Calculated properties

single Y atom on suspended graphene with a one-ring pore (six C atoms removed) and N substituted at its 6 rim sites; r2SCAN+rVV10 (remark: this method missed its lab check); E_bind at the most favourable binding site, free-atom reference, positive when bound 8.85 eV; energy at the most stable site relative to bulk Y -4.51 eV; energy at the most stable site relative to an adatom on the pristine sheet -7.10 eV
a free-standing (0001) film of 4 cation layers cut from α (corundum, R-3c) Al2O3, indexed on a 4.8 × 4.8 × 13.0 Å cell, bare; HSE06 on r2SCAN+rVV10 geometries (remark: this method missed its lab check; the k-mesh can miss a band edge); ionisation energy from the bulk band edge (mean of both faces) 7.34 eV
single gas-phase pair of neutral S and Co atoms, lowest electronic state found, relative to the separate atoms; scalar-relativistic PBE0 (remark: not checked against measurements); V(r = 1.8 Å) -3.033 eV
clean (2×2)-reconstructed GaN(0001) with gallium adatoms, neutral Be atom on Ga's site, 1.05 nm² cell; HSE06-D3(BJ)//r2SCAN+rVV10 (remark: r2SCAN+rVV10 missed its lab check; includes a rearrangement of the surface; the polar slab has an unscreened field); segregation energy from the fifth atomic layer to the top atomic layer (a site that bears an adatom) (negative if favourable) -0.86 eV
formation of Mo(CH3C(O)CC(CH3)O)(acac)* and H* from Mo(acac)2* on Mo(110), acac: acetylacetonate; RPBE//rev-vdW-DF2 (remark: this method puts whole depositions too far uphill); ΔE of reaction with adsorbates at infinite separation -0.77 eV
gas-phase reaction GaH2(OiPr) → GaH(OiPr) + H; r2SCAN-D4//PBE0-D3(BJ) (remark: not checked against measurements); ΔH_diss(298 K) of the bond 320.0 kJ/mol
surface reaction SiH2Cl2(a) → SiHCl2(a) + H(a) on the Si termination of CoSi2(111) in the presence of 16.1 preadsorbed Si atoms per nm², 1.12 nm² cell; rev-vdW-DF2 (remark: this method missed its lab check on clean surfaces' barriers); forward barrier E_a,fwd, referenced to the adsorbed reactant 0.61 eV; transition-state energy relative to the separately adsorbed products 1.43 eV; saddle-point energy with respect to the gaseous reactant 0.28 eV
amorphous In-Ga-Zn oxide (In:Ga:Zn = 1:3:6), H atom (of a hydroxyl; nearest O at 0.990 and 1.81 Å; its O has Zn at 1.92 Å (which has 3 O), Zn at 2.04 Å (5 O)) at an O vacancy holding two H (charge +2; as one H on metal and a hydroxyl; the missing O was bonded to 1 In, 1 Ga and 2 Zn; nearest metals Ga at 1.9 Å, Zn at 2.0 Å, Zn at 2.2 Å, In at 3.1 Å and Ga at 3.5 Å); HSE06 on r2SCAN geometries (remark: such values missed their lab check, which had only other elements; a learned potential made the glass); ²H quadrupolar coupling constant (C_Q) 0.224 MHz; EFG tensor asymmetry 0.08